Computed values

Crystal & Symmetry & Case & Method & Result \\
\hline
Ti$_{2}$WB$_{2}$ (titanium tungsten boride) & - & (100)-cut slab, film thickness ~9 Å, plane indexed on the ordered lattice, Hf replacing the outermost Ti atoms & PBEsol & mean nearest-neighbour distance 2.097 Å; vertical height h between the lowest and highest atoms 8.230 Å; first-neighbor distance from a substitutional site to the film's host atoms 2.358 Å \\
Ag$_{2}$In$_{2}$Sn intermetallic & P4/mbm, no. 127 & (100) slab, film thickness 12.3 Å & PBEsol & mean nearest-neighbour distance 2.844 Å; z$_{max}$ − z$_{min}$ of the slab's atomic positions 9.825 Å; minimum interatomic distance 2.715 Å \\
LaAu2ZnGa & I-4m2 & (100) surface, 8.6 Å film & r2SCAN & mean nearest-neighbour distance 2.677 Å; z$_{max}$ − z$_{min}$ of the slab's atomic positions 6.800 Å; minimum interatomic distance 2.532 Å \\
In$_{2}$Al$_{2}$BAs$_{5}$(11-20) surface & R3m, no. 160 & film thickness 8.0 Å & r2SCAN & mean nearest-neighbour distance 2.378 Å; z$_{max}$ − z$_{min}$ of the slab's atomic positions 7.232 Å; minimum interatomic distance 2.029 Å \\
Pb3SnS2Se2 & P4/mmm & (110) surface, 8.9 Å film & r2SCAN & mean nearest-neighbour distance 2.903 Å; z$_{max}$ − z$_{min}$ of the slab's atomic positions 6.000 Å; minimum interatomic distance 2.850 Å \\
SrRhZn intermetallic & P4/nmm, no. 129 & (100) slab, film thickness 11.2 Å & r2SCAN & mean nearest-neighbour distance 2.647 Å; z$_{max}$ − z$_{min}$ of the slab's atomic positions 9.346 Å; minimum interatomic distance 2.443 Å \\
NbRh & P4/mmm & (101) surface, 6.8 Å film & r2SCAN & mean nearest-neighbour distance 2.716 Å; z$_{max}$ − z$_{min}$ of the slab's atomic positions 4.435 Å; minimum interatomic distance 2.705 Å \\
KNaZnO2 & C2/c & (001) surface, 4.4 Å film & HSE06 & mean nearest-neighbour distance 2.043 Å; z$_{max}$ − z$_{min}$ of the slab's atomic positions 2.994 Å; minimum interatomic distance 1.789 Å \\
BaHg$_{2}$ intermetallic & Imma, no. 74 & (110) slab, film thickness 4.3 Å & r2SCAN & mean nearest-neighbour distance 3.157 Å; z$_{max}$ − z$_{min}$ of the slab's atomic positions 3.453 Å; minimum interatomic distance 3.100 Å \\
Ca$_{3}$NiIn$_{3}$Ge$_{2}$ (calcium nickel indium germanide) & P-62m, no. 189 & (10-10) slab, film thickness 12.6 Å & r2SCAN & mean nearest-neighbour distance 2.868 Å; z$_{max}$ − z$_{min}$ of the slab's atomic positions 11.45 Å; minimum interatomic distance 2.782 Å \\
BaMgS$_{2}$ (barium magnesium sulfide) & Pmmn, no. 59 & (100) slab, film thickness 12.5 Å & HSE06 & mean nearest-neighbour distance 2.621 Å; z$_{max}$ − z$_{min}$ of the slab's atomic positions 11.01 Å; minimum interatomic distance 2.411 Å \\
LaYGa$_{2}$Al$_{2}$ intermetallic & P-3m1, no. 164 & (11-20) slab, film thickness 4.3 Å & r2SCAN & mean nearest-neighbour distance 2.710 Å; z$_{max}$ − z$_{min}$ of the slab's atomic positions 3.245 Å; minimum interatomic distance 2.535 Å \\